Simulation summary

Task: estimate the r2SCAN meta-GGA result for Ca3As2 [Pbcn].
Answer: volume 30.0 Å³/atom

Q: What does r2SCAN+rVV10 give for CaMn2N2 [P-3m1]?
A: The maximum local moment m_max is 3.42 Bohr magnetons and the saturation magnetic polarisation Js is 0.00 T.

Q: What does r2SCAN meta-GGA give for L21 Ru2TiSn?
A: The volume is 15.3 Å³/atom.

Task: estimate the r2SCAN+rVV10 result for KTiNi5Te2 [P4/mmm].
Answer: solar-weighted absorptance of a planar surface 51 %, negative of the ratio of the real to the imaginary part of the permittivity at 1064 nm 0.00, spectral reflectance at 1064 nm 44 %, luminous transmittance in daylight (10 nm film) 31 % and difference in %R between polarizations (λ = 1064 nm) 2 points